Calculated properties

[r²SCAN+rVV10] HgIn₂Te₂ (mercury indium telluride) (P2₁/m, no. 11): interband ε2 (0.5 eV) = 31, interband ε2 (0.75 eV) = 23, interband ε2 (1 eV) = 11, interband ε2 (1.25 eV) = 10, interband ε2 (1.5 eV) = 13, interband ε2 (2 eV) = 16
[DFT-r2SCAN] MgZr5Ni6 (Immm): interband ε2 (3 eV) = 15, interband ε2 (5 eV) = 12
[r²SCAN+rVV10] AuSn₃Sb₂ (gold tin antimonide) (Immm, no. 71): interband ε2 (3 eV) = 9.8, interband ε2 (5 eV) = 3.6
[DFT-r2SCAN] Sr2Pd3 (Immm): interband ε2 (0.5 eV) = 46, interband ε2 (0.75 eV) = 22, interband ε2 (1 eV) = 19, interband ε2 (1.25 eV) = 15, interband ε2 (1.5 eV) = 13, interband ε2 (2 eV) = 13
[DFT-r2SCAN] Hf4NiN2 (Cmcm): interband ε2 (3 eV) = 13, interband ε2 (5 eV) = 7.5
[DFT-r2SCAN] Nb2ZnIn (P4/mmm): interband ε2 (0.5 eV) = 45, interband ε2 (0.75 eV) = 51, interband ε2 (1 eV) = 29, interband ε2 (1.25 eV) = 21, interband ε2 (1.5 eV) = 19, interband ε2 (2 eV) = 18
[r²SCAN+rVV10] La₆Sb₃As₂P (C2/m, no. 12): interband ε2 (3 eV) = 10, interband ε2 (5 eV) = 8.0
[DFT-r2SCAN] intermetallic Ca₂Pd₄Bi₃ (Cmce, no. 64): interband ε2 (3 eV) = 10, interband ε2 (5 eV) = 7.6
[DFT-r2SCAN] intermetallic Ti₄Rh₅Cu (P4/mmm, no. 123): interband ε2 (0.5 eV) = 51, interband ε2 (0.75 eV) = 39, interband ε2 (1 eV) = 33, interband ε2 (1.25 eV) = 26, interband ε2 (1.5 eV) = 22, interband ε2 (2 eV) = 22
[DFT-r2SCAN] intermetallic Sc₂AgAu (Fm3̄m, no. 225): interband ε2 (0.5 eV) = 75, interband ε2 (0.75 eV) = 21, interband ε2 (1 eV) = 8.9, interband ε2 (1.25 eV) = 5.9, interband ε2 (1.5 eV) = 6.9, interband ε2 (2 eV) = 4.9
[DFT-r2SCAN] intermetallic SmNiGa (Pnma, no. 62): interband ε2 (3 eV) = 12, interband ε2 (5 eV) = 6.8
[DFT-r2SCAN] intermetallic BaPdPt₂Ga₄ (R3̄m, no. 166): interband ε2 (0.5 eV) = 56, interband ε2 (0.75 eV) = 53, interband ε2 (1 eV) = 32, interband ε2 (1.25 eV) = 24, interband ε2 (1.5 eV) = 20, interband ε2 (2 eV) = 13
[DFT-r2SCAN] La2Pt3AuAs4 (P-4m2): interband ε2 (0.5 eV) = 44, interband ε2 (0.75 eV) = 40, interband ε2 (1 eV) = 32, interband ε2 (1.25 eV) = 24, interband ε2 (1.5 eV) = 18, interband ε2 (2 eV) = 15
[DFT-r2SCAN] intermetallic Y₄RuIr₂ (R3̄m, no. 166): interband ε2 (0.5 eV) = 59, interband ε2 (0.75 eV) = 52, interband ε2 (1 eV) = 40, interband ε2 (1.25 eV) = 27, interband ε2 (1.5 eV) = 22, interband ε2 (2 eV) = 12
[DFT-r2SCAN] Pb₂MgReO₆ (lead magnesium rhenium oxide) (Fm3̄m, no. 225): interband ε2 (3 eV) = 3.7, interband ε2 (5 eV) = 5.0
[DFT-r2SCAN] Ca3Cu2Sn3 (C2/m): interband ε2 (0.5 eV) = 54, interband ε2 (0.75 eV) = 50, interband ε2 (1 eV) = 40, interband ε2 (1.25 eV) = 23, interband ε2 (1.5 eV) = 20, interband ε2 (2 eV) = 13
[DFT-r2SCAN] intermetallic Mg₇Au₂Sn (I4/mmm, no. 139): interband ε2 (3 eV) = 9.7, interband ε2 (5 eV) = 2.4
[DFT-r2SCAN] Co3Ir (Imm2): interband ε2 (0.5 eV) = 53, interband ε2 (0.75 eV) = 41, interband ε2 (1 eV) = 42, interband ε2 (1.25 eV) = 50, interband ε2 (1.5 eV) = 56, interband ε2 (2 eV) = 37
[r²SCAN+rVV10] SrLa₂GaN (strontium lanthanum gallium nitride) (P4/mmm, no. 123): interband ε2 (3 eV) = 7.8, interband ε2 (5 eV) = 5.8
[DFT-r2SCAN] SrAu2Sb (Cmcm): interband ε2 (0.5 eV) = 16, interband ε2 (0.75 eV) = 14, interband ε2 (1 eV) = 17, interband ε2 (1.25 eV) = 15, interband ε2 (1.5 eV) = 19, interband ε2 (2 eV) = 16
[DFT-r2SCAN] intermetallic Y₆MgZn₂ (Immm, no. 71): interband ε2 (0.5 eV) = 81, interband ε2 (0.75 eV) = 51, interband ε2 (1 eV) = 37, interband ε2 (1.25 eV) = 31, interband ε2 (1.5 eV) = 22, interband ε2 (2 eV) = 12
[DFT-r2SCAN] Y4C5 (Pbam): interband ε2 (3 eV) = 6.1, interband ε2 (5 eV) = 5.6
[DFT-r2SCAN] intermetallic Zr₄PtAl (I422, no. 97): interband ε2 (0.5 eV) = 128, interband ε2 (0.75 eV) = 85, interband ε2 (1 eV) = 50, interband ε2 (1.25 eV) = 40, interband ε2 (1.5 eV) = 33, interband ε2 (2 eV) = 16
[DFT-r2SCAN] BaLa4Al5 (P4/mmm): interband ε2 (0.5 eV) = 28, interband ε2 (0.75 eV) = 24, interband ε2 (1 eV) = 36, interband ε2 (1.25 eV) = 42, interband ε2 (1.5 eV) = 38, interband ε2 (2 eV) = 22